DFT results

| Compound | Space group | Case | Theory | Remark | Energy of substitution [eV] |
|---|---|---|---|---|---|
| anti-ThCr2Si2-type La2BiO2 | - | Ti_La, 1 in every 10 substituted | r²SCAN-L | doubtful: it includes the strain energy of another functional's geometry | 2.6 |
| Cu6ZnO8 | Fm-3m | Mn substituting for Zn, 1 in 4 | N12 | doubtful: it includes the strain energy of another functional's geometry | -0.9 |
| LuO2 | C2/m | Ca substituting for Lu, 1 in 8 | PBEsol | - | 3.3 |
| ordered Mg0.5Zn0.5Ag | Fm-3m, no. 225 | Au_Mg, 1 in every 8 substituted | SOGGA | doubtful: it includes the strain energy of another functional's geometry | 0.7 |
| GdOs2Si2 (gadolinium osmium silicide) | I4/mmm, no. 139 | Mo_Os, 1 in every 10 substituted | MACE-MPA-0 (machine-learned potential) | - | 1.1 |
| ordered Mg0.5Zn0.5Ga3 | P4/mmm, no. 123 | Sn_Ga (next to 8 Ga, 2 Mg and 2 Zn), 1 in every 24 substituted | SG4 | doubtful: it includes the strain energy of another functional's geometry | 0.2 |
| Mg2Zn4Se3Te3 | Cm, no. 8 | I_Te (next to 4 Zn), 1 in every 9 substituted | PBEsol | doubtful | 0.9 |
| Pt5Al3 | Pbam | Ni substituting for Pt (next to 5 Al and 7 Pt), 1 in 20 | r2SCAN | - | 0.5 |